Calculations on a Nb adatom on Ag(100) with transition-state theory on PBEsol with r²SCAN+rVV10's prefactor (remark: the same calculation in r2SCAN+rVV10 missed its lab check on barriers) yield a rate constant k$_{hop}$(25 °C) per path, easiest direction of 1.4 s⁻¹, a rate constant k$_{hop}$(100 °C) per path, easiest direction of 410 s⁻¹, a rate constant k$_{hop}$(250 °C) per path, easiest direction of 270000 s⁻¹ and a rate constant k$_{hop}$(400 °C) per path, easiest direction of 9.9e+06 s⁻¹.
With r2SCAN, we obtain for an In atom (bonded to 5 O; 3.37 Å from the defect) at an O vacancy (charge +2; the missing O was bonded to 3 In and 1 Zn; nearest metals In at 2.5 Å, In at 2.6 Å, Zn at 2.7 Å, In at 2.9 Å and In at 3.4 Å) in amorphous indium gallium zinc oxide with an atomic ratio of In:Ga:Zn = 3:1:1 (remark: such values missed their lab check, which had only other elements; a learned potential made the glass) a QCC C_Q for In-115 of -230 MHz and a η (EFG) of 0.49.
Calculations on La on Al's site next to Zr on Al's site in α-Al2O3 (space group R-3c) (charge +1, atom: O with 2 Al at 1.86 to 1.87 Å, 1 Zr at 2.09 Å and 1 La at 2.54 Å, 2.1 Å from the defect) with HSE06 ΔSCF on r²SCAN geometries (remark: such values missed their lab check) yield an O 1s core-level binding energy shift from the defect-free crystal of -0.04 eV.
Calculations on BP (F-43m) with 3.12% of the B atoms replaced by Be (1.3×10²¹ cm⁻³) (neutral dopants arranged periodically, fixed undoped r2SCAN cell, without spin-orbit interaction) with LAK on r²SCAN geometries (remark: not checked against measurements) yield a number of free holes per dopant atom of 1.
Calculations on the reaction OH* + EtOH → OEt* + H2O (surface group's replacement) on OH-terminated α-cristobalite SiO$_2$(101) with 4.9 OH nm⁻² as single silanols (calculated in a cell of 1.63 square nanometers) with rev-vdW-DF2//r²SCAN+rVV10 (remark: not checked against measurements) yield a reactant E$_{ad}$ (negative for exothermic adsorption) of -0.83 eV, an E$_{rxn}$ (non-interacting reactants to non-interacting products) of -0.05 eV, a reaction energy from separated reactants to separated products at the most favorable site found of -0.14 eV, an energy of the adsorbed products relative to the separated reactants, prior to desorption of -0.78 eV and an E$_{des}$ of the gas-phase product of 0.74 eV.
Calculations on CHC* dissociation into CH* and C* on the Si/Ti-terminated Ti$_5$Si$_3$(0001) surface with optB88-vdW//rev-vdW-DF2 (remark: the same calculation in rev-vdW-DF2 missed its lab check; the program warned about an electronic state) yield an activation barrier relative to the adsorbed reactant of 1.94 eV.
Calculations on a Si interstitial next to substitutional Ge in c-silicon (total spin moment of 1 μB in the +1 charge state and 0 μB in the 0 charge state, with a metastable structure in the 0 charge state) with HSE06 + one-dimensional multiphonon theory (remark: one charge is never the lowest (negative U); it has rearranged away from the named sites; the carrier changes its orbital on the way; one vibration describes it poorly; from an extrapolated curve; other routes probably dominate; such values missed their lab check badly, and real capture can be far faster) yield a direct NMP electron capture cross section, 300 K, charge state +1 of 4.6e-15 cm², a direct NMP electron capture cross section, 150 K, charge state +1 of 1.8e-15 cm², a direct NMP electron capture cross section, 450 K, charge state +1 of 7.7e-15 cm², an electron capture coefficient C$_n$ at room temperature by direct multiphonon capture, initial charge state +1 of 9.6e-08 cm³/s and a local Arrhenius activation energy of the electron-capture cross-section σ$_n$ at about 300 K, trap charge +1 before capture of 0.04 eV.
Calculations on an O atom (bonded to 3 In and 1 Ga; 1.85 Å from the defect) at interstitial H (charge -1; as a hydroxyl; nearest metals Ga at 2.4 Å, Ga at 2.5 Å, In at 2.6 Å, In at 2.7 Å and Zn at 3.2 Å) in amorphous indium gallium zinc oxide with an atomic ratio of In:Ga:Zn = 3:1:2 with HSE06 on r²SCAN geometries (remark: such values missed their lab check; a learned potential made the glass; it may ionize in a larger cell; metals trap two of the electrons, and in HSE06 such forms are almost never as stable as charge +1) yield a C_Q (e²qQ/h) of ¹⁷O of 2.47 MHz.
Calculations on the adsorbed product of the step O-H* + O-Ti(OiPr)3* → (O)2Ti(OiPr)2* + iPrOH (earlier: Ti(OiPr)4 binds at O-H and loses OiPr as iPrOH) on hydroxylated ($\bar{1}$11) face of monoclinic-phase HfO$_2$ bearing 2.3 terminal and 2.3 bridging OH groups per square nanometer (adsorbate coverage of 0.76 per nm²) with r²SCAN on r²SCAN+rVV10 geometries (remark: the product may have lower forms) yield a ΔE$_{vac}$ (adsorbate-covered minus adsorbate-free surface) of -0.41 eV.
Calculations on an O atom (bonded to 3 Ga; 3.00 Å from the defect) at an O vacancy holding one H (charge +1; as H on metal; the missing O was bonded to 3 Ga; nearest metals Ga at 1.7 Å, Ga at 1.8 Å, Ga at 2.6 Å, Ga at 3.3 Å and Ga at 3.4 Å) in amorphous oxide of Ga and Zn in the atomic ratio 5:1 with r2SCAN (remark: not checked against measurements; a learned potential made the glass; includes a lasting rearrangement of the glass; without the cell's charged background, about 0.2 eV higher per unit of positive charge; with the core hole its sign may differ) yield an initial-state contribution to the O 1s binding energy shift from the average over O atoms in the defect-free film of 0.46 eV and an initial-state contribution to the O 1s binding energy shift, referenced to the same atom with no defect present of -0.05 eV.
Calculations on the band of the Si-O stretch of OH bonded to Si (mixed with the bend of OH bonded to Si; motion of the slab's own bonds; the lower in wavenumber of 2 such; 3 modes per cell) at the reacting site before the step O-H* + MoO2Cl2 → O-MoO2Cl* + HCl on Si$_{0.5}$Ge$_{0.5}$(100), with OH on each dimer's Si and H on its Ge, on alternate sides of the row (cell covering 1.2 square nanometres) with rev-vdW-DF2 (remark: one random arrangement of the alloy) yield a mean harmonic wavenumber weighted by IR intensity of 776 cm-1.
With a mean-field microkinetic model on rev-vdW-DF2 (worse than guessing on published processes), we obtain for W deposition on an W(110) substrate by thermal ALD with sequential exposures to WOCl$_4$ and then N$_2$H$_4$ (doses: 10 Pa for 2 s then 100 Pa for 10 s, with 5 s purges) (remark: this model missed its lab check; saturation is unsure, as dense layers rebuild the surface; no growth of W, with solid W2N favoured; that may be false, as this functional puts deposition too far uphill) a net areal density of W atoms added per cycle at 100 °C of 0.00 atoms/nm² and a net areal density of W atoms added per cycle at 300 °C of 0.00 atoms/nm².
Calculations on an O atom (bonded to 1 In and 2 Ga; 3.95 Å from the defect) at an O vacancy with two H 2.2 and 4.7 Å away (charge +2; as one H on metal and a hydroxyl; the missing O was bonded to 2 In, 1 Ga and 1 Zn; the metals nearest to the vacant site are Zn at 2.0 Å, Ga at 2.1 Å, In at 2.5 Å, In at 2.9 Å and Ga at 3.2 Å) in amorphous indium gallium zinc oxide with an atomic ratio of In:Ga:Zn = 1:2:1 with r2SCAN (remark: such values missed their lab check; a learned potential made the glass) yield a C_Q (e²qQ/h) of ¹⁷O of 4.84 MHz and a η (EFG) of 0.40.
With rev-vdW-DF2, we obtain for the F adatom at the Se surface of suspended single-layer Janus 2H-WSSe (remark: a carrier spreads over the cell; its spin or shape changed in this method; such values missed their lab check) a (+/0) defect level above the top of the valence band of -0.36 eV, a (+/0) defect level below the bottom of the conduction band of 2.11 eV, a defect level ε(+1/0) with respect to the vacuum level of -6.00 eV, a (0/-) defect level above the top of the valence band of 0.46 eV, a (0/-) defect level below the bottom of the conduction band of 1.28 eV and a defect level ε(0/-1) with respect to the vacuum level of -5.18 eV.
With RPBE, we obtain for a single Ge_ad on clean NiSi(010) (standard Pnma setting, b shorter than a and c) (remark: the same calculation in r2SCAN+rVV10 missed its lab check on barriers; probably depends on the cell's size; the thin slab distorts; the surface is metastable, as it has a lower form) a minimum activation energy for surface diffusion by hopping of 0.718 eV and an activation energy for surface diffusion by hopping, second-lowest-barrier direction of 0.902 eV.
With r²SCAN on HSE06 geometries, we obtain for a N-for-O substitution next to a N-for-O substitution in rock-salt magnesium oxide (charge +1, spin 1/2, about D2h symmetry, nucleus: Mg with 4 O at 1.95 to 2.20 Å and 2 N at 1.97 Å, 1.97 Å from the atom with the most spin, mean of 2 alike) (remark: this charge is never the stable one; the isotropic part lacks core polarization) a ²⁵Mg isotropic hyperfine coupling constant of 2.24 MHz and a ²⁵Mg axial hyperfine parameter b (A∥ = a + 2b) of -0.25 MHz.